With PBEsol, we obtain for SrMgPtGe2 (space group I-4m2) (remark: without LO-TO splitting) a highest Γ-point phonon frequency of 287 cm⁻¹. With LDA, we obtain for Ni2AuAl (space group P4/mmm) (using the Ni2AuGa cell parameters) (remark: doubtful: the average over energy may be far from the value at the Fermi level itself, and can even change the other way) a mean density of states in a window of roughly ±0.2 eV centred on EF of 0.341 states/eV per atom. Calculations on Zn4SeTe3 (space group P3m1) with DD-r2SCANH yield a theoretical direct band gap of 1.872 eV. With PBEsol, we obtain for W2TiC2Si (space group Amm2) (remark: without LO-TO splitting) a highest Γ-point phonon frequency of 645 cm⁻¹. With HSE06, we obtain for Ag2HgSiTe4 (space group I-42m) a formation energy of -0.20 eV/atom. Calculations on InAlGaP2Sb (space group Cm) with HSE06 (remark: doubtful: the gap is so narrow that the bands may be inverted) yield a directionally averaged hole effective mass (harmonic mean) of 0.180 m₀. With LDA, we obtain for MgScCu (space group I4mm) a mean density of states in a window of roughly ±0.2 eV centred on EF of 0.805 states/eV per atom and a mean carrier speed at the Fermi energy of 4.175 10⁵ m/s. Calculations on MgSiO3 (space group R32) (at 6 GPa) with evGW0@r2SCAN yield a theoretical bandgap of 9.04 eV. In experiments on MgSiO3 (enstatite, Pbca) at ambient pressure, the band gap is 8.8 eV (300 K, normal-incidence specular reflectance). Calculations on IrCu2 (space group Immm) with LDA yield a theoretical bandgap of 0.00 eV. With r2SCAN, we obtain for Ag9Au (space group P4/mmm) a volume of 17.3 Å3/atom. With HSE06, we obtain for Ba2BeN2 (space group I4/mmm) a theoretical bandgap of 1.60 eV. Calculations on Sc2In2AlN5 (space group R3m) (using the Sc2Ga2AlN5 cell parameters) with r2SCAN yield a theoretical direct band gap of 2.955 eV.